KTaO3 [Cmmm], neutral O vacancy (site 2 of 3), 40-atom cell, from the pure elements
functional: r2SCAN
formation energy E_f: 6.5 eV